| formula | symmetry | case | functional | remark | result |
|---|---|---|---|---|---|
| NiAs-type IrSn | P63/mmc, no. 194 | Sb incorporated on the Ir sublattice, dopant: Sb, 16.7% | DFT-HSE06 | - | N(E) within ~0.4 eV of EF 0.371 states/eV per atom |
| BaMnP2O7 | P-1, no. 2 | - | DFT-PBEsol | - | calculated widest band gap in the vicinity of the Fermi level 1.854 eV; calculated energy of the lowest unoccupied state relative to the highest occupied state 1.854 eV |
| In5GaP3As3 | Cm, no. 8 | neutral F interstitial defect, 36-atom supercell, referenced to the pure elements | DFT-PBEsol | - | ΔEf -2.2 eV |
| MoIr3 | P63/mmc | Sr substituting for Mo, 1 in 6 | DFT-HSE06 | - | substitutional energy 3.2 eV |
| LaRu2AlO6 | Pmn21 | Y substituting for La, 1 in 4 | PET-OMat-S (machine-learned potential) | - | substitutional energy -0.2 eV |
| ZnGa5O8 | I-4m2, no. 119 | neutral vacancy on the Ga sublattice (4-fold site), cell size N_atoms = 28 | DFT-r2SCAN | - | average outward displacement of the defect's nearest neighbors 0.167 Å; maximum atomic displacement in the host lattice 0.171 Å |
| Sc2CoAs | Amm2, no. 38 | Zn incorporated on the As sublattice, 1 out of 6 | DFT-r2SCAN | - | a 3.914 Å; unit-cell parameter b 3.571 Å; cell parameter along the c axis 9.938 Å; doped-site bond distance d_avg, averaged over the 9 nearest neighbours 2.733 Å; volume change per atom 0.245 % |
| CTAS (Ca3Al3Si2TaO14) | - | Ge incorporated on the Al sublattice, 1 out of 9 | DFT-PBEsol | doubtful: the cell isn't fully relaxed | net spin magnetisation per cell 1 Bohr magnetons; largest atomic spin magnetic moment 0.178 Bohr magnetons |
| CaMg2Au2 | I4/mmm, no. 139 | Cd incorporated on the Mg sublattice, 1 out of 10 | DFT-PBEsol | - | substitutional energy 0.3 eV |
| Li4TeO5 | P-1, no. 2 | - | r2SCAN+rVV10 | - | calculated widest band gap in the vicinity of the Fermi level 3.767 eV; calculated energy of the lowest unoccupied state relative to the highest occupied state 3.767 eV |
| MgNiSi | P4/nmm, no. 129 | (100) face, slab thickness = 7.7 Å | DFT (LDA) | - | N(E) within ~0.2 eV of EF 0.468 states/eV per atom |
| WSTe | - | neutral vacancy on the S sublattice in a sheet, cell size N_atoms = 36 | DFT (LDA) | - | IP 5.2 eV |
| TiAg3Zn12 | P4/mmm | Al substituting for Zn (site 2 of 5), 8.33% Al | MS0 | - | N(E) within ~0.4 eV of EF 0.359 states/eV per atom |
| Ni4Au2Sn7 | C2/m, no. 12 | (100) face, slab thickness = 6.6 Å | DFT-PBEsol | - | surface formation energy 1.0 J/m² |
| CaSn2Ge2O9 | C2, no. 5 | - | DFT-r2SCAN | - | cell volume per atom 14 A^3/atom |
| Ti4MoBi | C2/m, no. 12 | - | PET-MAD-S 1.6 (machine-learned potential) | without LO-TO splitting | ω_max(Γ) 287 cm-1 |
| Ti3Fe2Al | P4/mmm, no. 123 | neutral Fe on the Ti site (13-fold site), 24-atom supercell, referenced to the pure elements | MACE-MPA-0 (machine-learned potential) | - | ΔEf 0.7 eV |
| NaFeH3 | P63/mmc, no. 194 | (11-20) face, slab thickness = 10.0 Å | DFT-PBEsol | - | surface formation energy 0.4 J/m² |
| ZrTiMoCu | F-43m, no. 216 | Ta incorporated on the Ti sublattice, 1 out of 8 | WC | - | N(E) within ~0.4 eV of EF 0.796 states/eV per atom |
| FeZn2Al6 | P-62m, no. 189 | - | DFT-HSE06 | - | N(E) within ~0.4 eV of EF 0.299 states/eV per atom |
| BaCaZnS3 | Cmcm | neutral Ca interstitial, 36-atom cell | HISS | doubtful | net spin magnetisation per cell 0.000 Bohr magnetons |
| SmCd2 | - | (10-10) thin film, ≈9 Å thick, Cd → Li substitution at the outermost Cd sites | DFT-r2SCAN | - | N(E) within ~0.2 eV of EF 1.037 states/eV per atom; spin polarisation in the vicinity of the Fermi level 50.10 %; largest atomic spin magnetic moment 5.577 Bohr magnetons |
| W6Mo3Cr3C2N10 | Cm, no. 8 | - | DFT-r2SCAN | doubtful: the cells may be in different spin or electronic states, so their differences needn't come from the stated change | enthalpy of formation -0.3 eV atom⁻¹ |
| CdZn2S3 | P63mc, no. 186 | Al incorporated on the Zn sublattice (site 2 of 2), 1 out of 16 | DFT-HSE06 | - | calculated widest band gap in the vicinity of the Fermi level 2.421 eV; calculated energy of the lowest unoccupied state relative to the highest occupied state 0.000 eV |